the Boltzmann equation for a metal (on r²SCAN's electron-phonon coupling, with PBEsol's spin-orbit correction) gives Zr<sub>4</sub>Mo<sub>3</sub>Re<sub>3</sub>Tc<sub>2</sub> (#38) an electron mean free path at 300 K of 1.5 nm, a resistivity due to electron-phonon scattering at 300 K of 103.86 micro-ohm cm, a line resistivity at 8 nm linewidth and 300 K (square cross-section, r2SCAN with any spin-orbit coupling correction) of 107.9 micro-ohm cm, a Drude momentum relaxation time of electrons at 300 K in r2SCAN, with any spin-orbit coupling correction included of 4.3 fs, a maximum-to-minimum directional resistivity ratio from r2SCAN with any spin-orbit coupling correction of 1.29 and a ρ<sub>ph</sub>(300 K) along the best-conducting direction (r2SCAN, SOC-corrected where applicable) of 95.20 micro-ohm cm.
G0W0@r²SCAN gives Ga<sub>7</sub>AlSb<sub>4</sub>As<sub>4</sub> (#6) a G₀W₀ valence-band complexity factor of 1.3, a G₀W₀ quasiparticle hole mass in the direction of smallest mass of 0.10 m_0, a G₀W₀ quasiparticle hole mass in the direction of largest mass of 1.18 m_0, an assured N<sub>v</sub>*K* for holes from single-shot GW of 1.3 and an assured valence-band density of states effective mass in the G0W0 approximation of 0.27 m_0.